Calculated properties

ZrSiGe₂ in P3m1, trigonal was studied in DFT (PBE), where its formation energy from the elements equals 0.3 eV atom⁻¹.